amorphous GaZnO_x (Ga/Zn = 1/2), O atom (of a hydroxyl; neighbours Zn at 1.99 Å (which has 4 O), Zn at 2.01 Å (4 O), Zn at 2.03 Å (5 O); H at 0.985 Å; 0.99 Å from the defect) at interstitial H (charge +1; as a hydroxyl; nearest metals Zn at 2.4 Å, Zn at 2.4 Å, Zn at 2.4 Å, Ga at 2.6 Å and Zn at 2.8 Å), 1 eV broadening, energy scale calibrated to ZnO's measured peak / r²SCAN with a full core hole (remark: such values missed their lab check; a learned potential made the glass; includes a lasting rearrangement of the glass) / O K-edge absorption threshold (taken at a cross-section of 0.25 Mb): 533.97 eV / spectral centroid E_c of the oxygen K-edge absorption in the range 528 to 548 eV: 539.86 eV / energy of the 1st of 2 peaks in the oxygen K-edge X-ray absorption spectrum: 538.1 eV / E_peak (O K-edge XAS, 2nd of 2 peaks): 542.7 eV
amorphous In-Ga-Zn oxide (In:Ga:Zn = 2:1:1), O atom (neighbours Zn at 2.09 Å (which has 4 O), In at 2.11 Å (5 O), Zn at 2.27 Å (5 O), In at 2.28 Å (6 O)), defect-free, quenched sample 5, 1 eV broadening, energy scale calibrated to ZnO's measured peak / LAK with a full core hole on r²SCAN geometries (remark: such values missed their lab check; a learned potential made the glass) / O K-edge absorption threshold (taken at a cross-section of 0.25 Mb): 530.77 eV / spectral centroid E_c of the oxygen K-edge absorption in the range 528 to 548 eV: 537.95 eV / energy of the 1st of 3 peaks in the oxygen K-edge X-ray absorption spectrum: 534.2 eV / E_peak (O K-edge XAS, 2nd of 3 peaks): 537.5 eV / position of the 3rd of 3 oxygen K-edge X-ray absorption peaks: 544.6 eV
amorphous GaZnO_x (Ga/Zn = 5/1), O atom (of a hydroxyl; neighbours Ga at 1.87 Å (which has 5 O), Ga at 1.94 Å (5 O); H at 0.994 Å; 0.99 Å from the defect) at interstitial H (charge +1; as a hydroxyl; nearest metals Ga at 2.4 Å, Ga at 2.4 Å, Ga at 2.6 Å, Zn at 2.7 Å and Zn at 3.1 Å), 1 eV broadening, energy scale calibrated to ZnO's measured peak / r²SCAN with a full core hole (remark: such values missed their lab check; a learned potential made the glass) / O K-edge absorption threshold (taken at a cross-section of 0.25 Mb): 534.25 eV / spectral centroid E_c of the oxygen K-edge absorption in the range 528 to 548 eV: 540.10 eV / energy of the 1st of 2 peaks in the oxygen K-edge X-ray absorption spectrum: 536.1 eV / E_peak (O K-edge XAS, 2nd of 2 peaks): 539.9 eV
non-crystalline In–Ga–Zn oxide with [In]:[Ga]:[Zn] = 1:4:1, O atom (neighbours Ga at 1.84 Å (which has 4 O), Ga at 1.90 Å (5 O), Ga at 1.91 Å (3 O); 2.96 Å from the defect) at an O vacancy (charge 0; the missing O was bonded to 1 In and 2 Ga; nearest metals Ga at 1.3 Å, Ga at 1.7 Å, In at 2.5 Å, Ga at 3.1 Å and Ga at 3.4 Å), 1 eV broadening, energy scale calibrated to ZnO's measured peak / LAK with a full core hole on r²SCAN geometries (remark: such values missed their lab check; a learned potential made the glass) / O K-edge absorption threshold (taken at a cross-section of 0.25 Mb): 532.92 eV / spectral centroid E_c of the oxygen K-edge absorption in the range 528 to 548 eV: 538.82 eV / energy of the 1st of 2 peaks in the oxygen K-edge X-ray absorption spectrum: 535.0 eV / E_peak (O K-edge XAS, 2nd of 2 peaks): 538.7 eV
amorphous InGaO_x (In/Ga = 3/1), O atom (neighbours In at 2.13 Å (which has 6 O), In at 2.14 Å (5 O), In at 2.19 Å (6 O), In at 2.20 Å (7 O)), defect-free, quenched sample 7, 1 eV broadening, energy scale calibrated to ZnO's measured peak / r²SCAN with half a core hole (remark: such values missed their lab check; a learned potential made the glass) / O K-edge absorption threshold (taken at a cross-section of 0.25 Mb): 531.65 eV / spectral centroid E_c of the oxygen K-edge absorption in the range 528 to 548 eV: 538.59 eV / energy of the 1st of 3 peaks in the oxygen K-edge X-ray absorption spectrum: 533.6 eV / E_peak (O K-edge XAS, 2nd of 3 peaks): 537.9 eV / position of the 3rd of 3 oxygen K-edge X-ray absorption peaks: 542.0 eV
amorphous GaZnO_x (Ga/Zn = 2/1), O atom (neighbours Ga at 1.86 Å (which has 4 O), Zn at 2.00 Å (4 O), Zn at 2.01 Å (4 O), Zn at 2.15 Å (4 O)), defect-free, quenched sample 8, rearranged to a lower form, 1 eV broadening, energy scale calibrated to ZnO's measured peak / LAK with a full core hole on r²SCAN geometries (remark: such values missed their lab check; a learned potential made the glass) / O K-edge absorption threshold (taken at a cross-section of 0.25 Mb): 532.72 eV / spectral centroid E_c of the oxygen K-edge absorption in the range 528 to 548 eV: 538.43 eV / E_peak of the O K-edge absorption (single peak): 537.1 eV
non-crystalline In–Ga–Zn oxide with [In]:[Ga]:[Zn] = 1:1:2, O atom (neighbours Zn at 1.97 Å (which has 4 O), Zn at 1.97 Å (4 O), Ga at 2.00 Å (5 O), Zn at 2.08 Å (4 O); 2.56 Å from the defect) at an O vacancy (charge +2; the missing O was bonded to 4 Zn; nearest metals Zn at 1.9 Å, Zn at 2.2 Å, Zn at 2.4 Å, Zn at 2.7 Å and Zn at 2.9 Å), 1 eV broadening, energy scale calibrated to ZnO's measured peak / LAK with a full core hole on r²SCAN geometries (remark: such values missed their lab check; a learned potential made the glass) / O K-edge absorption threshold (taken at a cross-section of 0.25 Mb): 531.78 eV / spectral centroid E_c of the oxygen K-edge absorption in the range 528 to 548 eV: 538.47 eV / E_peak of the O K-edge absorption (single peak): 535.3 eV
non-crystalline In–Ga–Zn oxide with [In]:[Ga]:[Zn] = 1:3:2, O atom (neighbours Ga at 1.80 Å (which has 4 O), Zn at 1.87 Å (4 O), Zn at 1.99 Å (3 O)), defect-free, quenched sample 8, 1 eV broadening, energy scale calibrated to ZnO's measured peak / LAK with a full core hole on r²SCAN geometries (remark: such values missed their lab check; a learned potential made the glass) / O K-edge absorption threshold (taken at a cross-section of 0.25 Mb): 532.27 eV / spectral centroid E_c of the oxygen K-edge absorption in the range 528 to 548 eV: 538.65 eV / energy of the 1st of 3 peaks in the oxygen K-edge X-ray absorption spectrum: 534.2 eV / E_peak (O K-edge XAS, 2nd of 3 peaks): 537.0 eV / position of the 3rd of 3 oxygen K-edge X-ray absorption peaks: 544.7 eV
amorphous In-Zn oxide (In:Zn = 1:1), O atom (neighbours In at 2.05 Å (which has 5 O), Zn at 2.16 Å (5 O), In at 2.18 Å (6 O), In at 2.22 Å (6 O)), defect-free, quenched sample 6, 1 eV broadening, energy scale calibrated to ZnO's measured peak / LAK with a full core hole on r²SCAN geometries (remark: such values missed their lab check; a learned potential made the glass) / O K-edge absorption threshold (taken at a cross-section of 0.25 Mb): 531.47 eV / spectral centroid E_c of the oxygen K-edge absorption in the range 528 to 548 eV: 538.33 eV / energy of the 1st of 4 peaks in the oxygen K-edge X-ray absorption spectrum: 533.4 eV / E_peak (O K-edge XAS, 2nd of 4 peaks): 537.9 eV / position of the 3rd of 4 oxygen K-edge X-ray absorption peaks: 541.0 eV / location of the 4th of 4 maxima in the O K-edge absorption cross-section: 546.3 eV
amorphous InGaZnO₄ with a low mass density of 4.75 g cm⁻³, O atom (neighbours Zn at 1.96 Å (which has 4 O), In at 2.17 Å (5 O), In at 2.18 Å (6 O), In at 2.27 Å (5 O)), defect-free, quenched sample 8, 1 eV broadening, energy scale calibrated to ZnO's measured peak / LAK with a full core hole on r²SCAN geometries (remark: such values missed their lab check; a learned potential made the glass) / O K-edge absorption threshold (taken at a cross-section of 0.25 Mb): 531.50 eV / spectral centroid E_c of the oxygen K-edge absorption in the range 528 to 548 eV: 538.30 eV / energy of the 1st of 3 peaks in the oxygen K-edge X-ray absorption spectrum: 533.1 eV / E_peak (O K-edge XAS, 2nd of 3 peaks): 535.4 eV / position of the 3rd of 3 oxygen K-edge X-ray absorption peaks: 537.1 eV
amorphous InZnO_x (In/Zn = 2/1), O atom (neighbours Zn at 1.88 Å (which has 4 O), Zn at 2.01 Å (5 O), In at 2.12 Å (6 O); 2.95 Å from the defect) at an O vacancy (charge +2; the missing O was bonded to 2 In and 1 Zn; nearest metals In at 2.1 Å, Zn at 2.4 Å, In at 3.0 Å, Zn at 3.0 Å and In at 3.2 Å), 1 eV broadening, energy scale calibrated to ZnO's measured peak / r²SCAN with a full core hole (remark: such values missed their lab check; a learned potential made the glass; includes a lasting rearrangement of the glass) / O K-edge absorption threshold (taken at a cross-section of 0.25 Mb): 531.04 eV / spectral centroid E_c of the oxygen K-edge absorption in the range 528 to 548 eV: 538.51 eV / energy of the 1st of 3 peaks in the oxygen K-edge X-ray absorption spectrum: 534.0 eV / E_peak (O K-edge XAS, 2nd of 3 peaks): 539.3 eV / position of the 3rd of 3 oxygen K-edge X-ray absorption peaks: 544.8 eV
amorphous Ga-Zn oxide (Ga:Zn = 1:5), O atom (neighbours Zn at 1.88 Å (which has 3 O), Ga at 1.94 Å (4 O), Zn at 2.13 Å (5 O), Zn at 2.15 Å (4 O); 2.12 Å from the defect) at an O vacancy (charge +2; the missing O was bonded to 4 Zn; nearest metals Zn at 1.9 Å, Zn at 2.0 Å, Zn at 2.3 Å, Zn at 2.4 Å and Ga at 2.9 Å), 1 eV broadening, energy scale calibrated to ZnO's measured peak / r²SCAN with half a core hole (remark: such values missed their lab check; a learned potential made the glass) / O K-edge absorption threshold (taken at a cross-section of 0.25 Mb): 531.94 eV / spectral centroid E_c of the oxygen K-edge absorption in the range 528 to 548 eV: 538.70 eV / energy of the 1st of 2 peaks in the oxygen K-edge X-ray absorption spectrum: 537.0 eV / E_peak (O K-edge XAS, 2nd of 2 peaks): 542.1 eV
amorphous In-Ga-Zn oxide (In:Ga:Zn = 4:1:1), O atom (of a hydroxyl; neighbours Ga at 2.05 Å (which has 6 O), In at 2.26 Å (5 O), In at 2.34 Å (6 O); H at 0.991 Å; 0.99 Å from the defect) at interstitial H (charge +1; as a hydroxyl; nearest metals Ga at 2.7 Å, In at 2.7 Å, In at 2.8 Å, In at 2.9 Å and In at 3.0 Å), 1 eV broadening, energy scale calibrated to ZnO's measured peak / LAK with a full core hole on r²SCAN geometries (remark: such values missed their lab check; a learned potential made the glass; includes a lasting rearrangement of the glass) / O K-edge absorption threshold (taken at a cross-section of 0.25 Mb): 532.94 eV / spectral centroid E_c of the oxygen K-edge absorption in the range 528 to 548 eV: 539.52 eV / energy of the 1st of 4 peaks in the oxygen K-edge X-ray absorption spectrum: 536.7 eV / E_peak (O K-edge XAS, 2nd of 4 peaks): 538.1 eV / position of the 3rd of 4 oxygen K-edge X-ray absorption peaks: 540.2 eV / location of the 4th of 4 maxima in the O K-edge absorption cross-section: 542.4 eV
amorphous In-Ga oxide (In:Ga = 1:2), O atom (neighbours Ga at 1.83 Å (which has 4 O), Ga at 1.85 Å (4 O), In at 2.53 Å (6 O); 2.79 Å from the defect) at an O vacancy (charge +2; the missing O was bonded to 1 In and 3 Ga; nearest metals Ga at 1.8 Å, Ga at 2.3 Å, In at 2.8 Å, Ga at 3.2 Å and Ga at 3.5 Å), 1 eV broadening, energy scale calibrated to ZnO's measured peak / r²SCAN with half a core hole (remark: such values missed their lab check; a learned potential made the glass) / O K-edge absorption threshold (taken at a cross-section of 0.25 Mb): 531.97 eV / spectral centroid E_c of the oxygen K-edge absorption in the range 528 to 548 eV: 538.71 eV / energy of the 1st of 3 peaks in the oxygen K-edge X-ray absorption spectrum: 533.7 eV / E_peak (O K-edge XAS, 2nd of 3 peaks): 536.6 eV / position of the 3rd of 3 oxygen K-edge X-ray absorption peaks: 539.6 eV
amorphous InGaO_x (In/Ga = 1/1), mean spectrum of 8 random O atoms, defect-free, quenched sample 8, 1 eV broadening, energy scale calibrated to ZnO's measured peak / r²SCAN with a full core hole (remark: such values missed their lab check; a learned potential made the glass) / O K-edge absorption threshold (taken at a cross-section of 0.25 Mb): 532.36 eV / spectral centroid E_c of the oxygen K-edge absorption in the range 528 to 548 eV: 538.63 eV / energy of the 1st of 2 peaks in the oxygen K-edge X-ray absorption spectrum: 534.5 eV / E_peak (O K-edge XAS, 2nd of 2 peaks): 537.9 eV
non-crystalline In–Ga–Zn oxide with [In]:[Ga]:[Zn] = 2:1:3, O atom (neighbours In at 2.08 Å (which has 5 O), In at 2.09 Å (4 O), In at 2.18 Å (6 O); 2.61 Å from the defect) at an O vacancy (charge 0; the missing O was bonded to 3 In and 1 Zn; nearest metals In at 1.7 Å, Zn at 1.9 Å, In at 2.5 Å, In at 2.6 Å and In at 3.2 Å), 1 eV broadening, energy scale calibrated to ZnO's measured peak / r²SCAN with a full core hole (remark: such values missed their lab check; a learned potential made the glass; includes a lasting rearrangement of the glass) / O K-edge absorption threshold (taken at a cross-section of 0.25 Mb): 530.70 eV / spectral centroid E_c of the oxygen K-edge absorption in the range 528 to 548 eV: 538.54 eV / energy of the 1st of 3 peaks in the oxygen K-edge X-ray absorption spectrum: 533.0 eV / E_peak (O K-edge XAS, 2nd of 3 peaks): 537.7 eV / position of the 3rd of 3 oxygen K-edge X-ray absorption peaks: 539.3 eV
amorphous GaZnO_x (Ga/Zn = 1/1), O atom (neighbours Ga at 1.84 Å (which has 4 O), Ga at 1.84 Å (4 O), Zn at 2.01 Å (4 O)), defect-free, quenched sample 8, 1 eV broadening, energy scale calibrated to ZnO's measured peak / LAK with a full core hole on r²SCAN geometries (remark: such values missed their lab check; a learned potential made the glass) / O K-edge absorption threshold (taken at a cross-section of 0.25 Mb): 532.61 eV / spectral centroid E_c of the oxygen K-edge absorption in the range 528 to 548 eV: 538.59 eV / energy of the 1st of 3 peaks in the oxygen K-edge X-ray absorption spectrum: 535.0 eV / E_peak (O K-edge XAS, 2nd of 3 peaks): 537.0 eV / position of the 3rd of 3 oxygen K-edge X-ray absorption peaks: 545.1 eV
amorphous InZnO_x (In/Zn = 1/5), O atom (neighbours Zn at 1.93 Å (which has 3 O), Zn at 1.94 Å (4 O), Zn at 2.01 Å (4 O), Zn at 2.13 Å (4 O); 1.95 Å from the defect) at an O vacancy (charge +2; the missing O was bonded to 4 Zn; nearest metals Zn at 2.1 Å, Zn at 2.4 Å, Zn at 2.5 Å, Zn at 3.1 Å and Zn at 3.2 Å), 1 eV broadening, energy scale calibrated to ZnO's measured peak / r²SCAN with half a core hole (remark: such values missed their lab check; a learned potential made the glass; includes a lasting rearrangement of the glass) / O K-edge absorption threshold (taken at a cross-section of 0.25 Mb): 531.87 eV / spectral centroid E_c of the oxygen K-edge absorption in the range 528 to 548 eV: 538.73 eV / energy of the 1st of 2 peaks in the oxygen K-edge X-ray absorption spectrum: 536.0 eV / E_peak (O K-edge XAS, 2nd of 2 peaks): 544.2 eV
amorphous InGaO_x (In/Ga = 1/5), O atom (neighbours Ga at 1.80 Å (which has 4 O), Ga at 1.90 Å (5 O), In at 2.18 Å (6 O)), defect-free, quenched sample 4, 1 eV broadening, energy scale calibrated to ZnO's measured peak / r²SCAN with a full core hole (remark: such values missed their lab check; a learned potential made the glass) / O K-edge absorption threshold (taken at a cross-section of 0.25 Mb): 532.64 eV / spectral centroid E_c of the oxygen K-edge absorption in the range 528 to 548 eV: 538.74 eV / energy of the 1st of 2 peaks in the oxygen K-edge X-ray absorption spectrum: 534.2 eV / E_peak (O K-edge XAS, 2nd of 2 peaks): 542.0 eV
amorphous InZnO_x (In/Zn = 5/1), O atom (neighbours In at 2.05 Å (which has 5 O), In at 2.21 Å (6 O), In at 2.21 Å (5 O)), defect-free, quenched sample 7, 1 eV broadening, energy scale calibrated to ZnO's measured peak / r²SCAN with half a core hole (remark: such values missed their lab check; a learned potential made the glass) / O K-edge absorption threshold (taken at a cross-section of 0.25 Mb): 530.76 eV / spectral centroid E_c of the oxygen K-edge absorption in the range 528 to 548 eV: 538.02 eV / energy of the 1st of 3 peaks in the oxygen K-edge X-ray absorption spectrum: 533.0 eV / E_peak (O K-edge XAS, 2nd of 3 peaks): 536.3 eV / position of the 3rd of 3 oxygen K-edge X-ray absorption peaks: 539.6 eV
amorphous In-Ga-Zn oxide (In:Ga:Zn = 5:1:3), O atom (neighbours Ga at 1.88 Å (which has 4 O), Zn at 2.06 Å (4 O), Zn at 2.12 Å (5 O), In at 2.25 Å (6 O)), defect-free, quenched sample 6, 1 eV broadening, energy scale calibrated to ZnO's measured peak / r²SCAN with a full core hole (remark: such values missed their lab check; a learned potential made the glass) / O K-edge absorption threshold (taken at a cross-section of 0.25 Mb): 532.40 eV / spectral centroid E_c of the oxygen K-edge absorption in the range 528 to 548 eV: 538.28 eV / energy of the 1st of 2 peaks in the oxygen K-edge X-ray absorption spectrum: 534.2 eV / E_peak (O K-edge XAS, 2nd of 2 peaks): 538.1 eV
non-crystalline In–Ga–Zn oxide with [In]:[Ga]:[Zn] = 3:1:2, O atom (neighbours Ga at 1.92 Å (which has 5 O), Zn at 2.07 Å (4 O), In at 2.14 Å (5 O), Zn at 2.22 Å (5 O)), defect-free, quenched sample 6, 1 eV broadening, energy scale calibrated to ZnO's measured peak / r²SCAN with half a core hole (remark: such values missed their lab check; a learned potential made the glass) / O K-edge absorption threshold (taken at a cross-section of 0.25 Mb): 531.81 eV / spectral centroid E_c of the oxygen K-edge absorption in the range 528 to 548 eV: 538.41 eV / energy of the 1st of 3 peaks in the oxygen K-edge X-ray absorption spectrum: 535.3 eV / E_peak (O K-edge XAS, 2nd of 3 peaks): 539.6 eV / position of the 3rd of 3 oxygen K-edge X-ray absorption peaks: 545.9 eV
non-crystalline In–Ga–Zn oxide with [In]:[Ga]:[Zn] = 3:1:1, O atom (neighbours Ga at 1.88 Å (which has 4 O), Ga at 2.09 Å (5 O), In at 2.15 Å (5 O)), defect-free, quenched sample 6, 1 eV broadening, energy scale calibrated to ZnO's measured peak / r²SCAN with half a core hole (remark: such values missed their lab check; a learned potential made the glass) / O K-edge absorption threshold (taken at a cross-section of 0.25 Mb): 531.57 eV / spectral centroid E_c of the oxygen K-edge absorption in the range 528 to 548 eV: 538.61 eV / energy of the 1st of 3 peaks in the oxygen K-edge X-ray absorption spectrum: 534.1 eV / E_peak (O K-edge XAS, 2nd of 3 peaks): 538.7 eV / position of the 3rd of 3 oxygen K-edge X-ray absorption peaks: 546.0 eV
amorphous InGaO_x (In/Ga = 2/1), O atom (of a hydroxyl; neighbours In at 2.23 Å (which has 6 O), In at 2.26 Å (5 O); H at 0.971 Å; 0.97 Å from the defect) at interstitial H (charge +1; as a hydroxyl; nearest metals In at 2.6 Å, In at 2.6 Å, In at 2.8 Å, Ga at 2.8 Å and Ga at 3.0 Å), 1 eV broadening, energy scale calibrated to ZnO's measured peak / r²SCAN with a full core hole (remark: such values missed their lab check; a learned potential made the glass) / O K-edge absorption threshold (taken at a cross-section of 0.25 Mb): 532.68 eV / spectral centroid E_c of the oxygen K-edge absorption in the range 528 to 548 eV: 538.80 eV / energy of the 1st of 3 peaks in the oxygen K-edge X-ray absorption spectrum: 535.1 eV / E_peak (O K-edge XAS, 2nd of 3 peaks): 538.7 eV / position of the 3rd of 3 oxygen K-edge X-ray absorption peaks: 546.1 eV